First-principles data

* tetragonal ZrTaC2 [P4/mmm, tetragonal]: DFT-LDA volume 11.5 Å³/atom
* monoclinic ordered Sn0.75Ge0.25Se2 [P2/m, monoclinic]: r²SCAN (remark: doubtful: it includes the strain energy of another functional's geometry) E_f -0.34 eV atom⁻¹
* Sn5Si9 [R3m], +2.4% uniaxial strain along [11-20], other dimensions held: PET-OMAD-S (machine-learned potential) strain energy per atom 4.666 meV per atom, axial stress under uniaxial loading (tensile positive) 2.473 GPa
* hexagonal NiSi [P63/mmc, hexagonal]: LAK density of states at the Fermi level 0.394 states/eV per atom, average electron speed at the Fermi level 8.153 10⁵ m/s